First-principles data

[DFT-PBEsol] Cs2NaLaCl6 (cesium sodium lanthanum chloride) in #123, at 8 GPa: electron effective mass = 1.01 m_e
[DFT-PBEsol] SnGeHf2O6, 2D sheet, +1% biaxial strain in its plane: electron effective mass = 1.12 m_e
[DFT (r2SCAN)] H2CdGeO4 in #6: electron effective mass = 0.27 m_e
[DFT-PBEsol] SrSe in Fm-3m, +3.6% shear strain between [001] and [110] (remark: doubtful): electron effective mass = 0.36 m_e
[optB88-vdW] ordered CdSe0.2Te0.8 in #160: electron effective mass = 0.05 m_e
[DFT (LDA)] YScInN3 in #44, +5.4% shear strain between [001] and [100]: electron effective mass = 0.39 m_e
[AM05] Sr2HfZrO6 in #38: electron effective mass = 0.59 m_e
[DFT-PBEsol] YSc2GaN4 in #12: electron effective mass = 0.23 m_e
[DFT-PBEsol] rhombohedral lanthanum aluminium oxide, +1% biaxial strain in the (11-20) plane: electron effective mass = 0.59 m_e
[DFT (r2SCAN)] ordered ZrS1.25Se0.75, 2D sheet, +3.2% biaxial strain in its plane (remark: doubtful): electron effective mass = 0.56 m_e
[DFT (r2SCAN)] Cs6CuAgO2 in #187: electron effective mass = 0.67 m_e
[PBE+D3(BJ)] portlandite CaH2O2: electron effective mass = 0.48 m_e
[revPBE] Be3MgO4 in #121: electron effective mass = 0.45 m_e
[DFT (r2SCAN)] BaSnTi2O6 in #44: electron effective mass = 0.94 m_e
[DFT (r2SCAN)] Ba3GeSe4 in #123: electron effective mass = 0.24 m_e
[optB88-vdW] SnGeSi2O8 in Imm2, +1.5% uniaxial strain along [010]: electron effective mass = 0.28 m_e
[optB88-vdW] ordered Hg0.5Zn0.5S in #156: electron effective mass = 0.07 m_e
[DFT (r2SCAN)] Y3In2Al2GaN8 in #8, -1.2% uniaxial strain along [100]: electron effective mass = 0.56 m_e
[DFT-PBE] LuGa2AlO6 in #146: electron effective mass = 0.31 m_e
[SCAN] SnGeO4 in P2/c, -1% biaxial strain in the (001) plane: electron effective mass = 0.19 m_e
[DFT-PBE] Ag3I2Br in P-6m2: electron effective mass = 0.15 m_e
[DFT-PBE] CaCd2As2 in #164, -1.5% biaxial strain in the (0001) plane, other dimensions held (remark: doubtful: the gap is so narrow that the bands may be inverted): electron effective mass = 0.04 m_e
[LAK] Al4HfTiO10 in #38: electron effective mass = 4.22 m_e
[DFT-PBEsol] Be3ZnO4 in #38, +1.2% shear strain between [001] and [010]: electron effective mass = 0.47 m_e
[DFT (r2SCAN)] cubic perovskite barium metatitanate: electron effective mass = 0.64 m_e; vs measured: BaTiO3 (phase not stated): electron mass = 10 m_e (smallest effective mass, slightly oxygen-deficient)
[PBE+D3(BJ)] CsCNO in Pnma: electron effective mass = 0.58 m_e
[DFT-PBE] ZrO2 (zirconium(IV) oxide) in #29, -3.6% biaxial strain in the (100) plane, other dimensions held: electron effective mass = 1.08 m_e
[DFT-PBEsol] AuBiTe2O8 in #3: electron effective mass = 0.71 m_e
[DFT-PBE] Ba2SnTiO6 in #123, -1% biaxial strain in the (001) plane: electron effective mass = 0.29 m_e
[PBE+D3(BJ)] AuBiO2 in #156 (remark: doubtful): electron effective mass = 0.69 m_e
[RPBE+D3] ordered AlSb0.25As0.75 in #156: electron effective mass = 0.15 m_e
[DFT (r2SCAN)] Al5N4As in I-4: electron effective mass = 0.35 m_e